DFT results

CrRu$_2$Zn (#123) was studied in r²SCAN, where its density of states within about 0.2 eV of the Fermi level equals 0.791 states/eV per atom and its mean Fermi velocity equals 3.239 10⁵ m/s.